First-principles data

* chromium trifluoride (CrF3) (No. 167): CHGNet 0.3.0 (machine-learned potential) V/N 12.6 Å^3/atom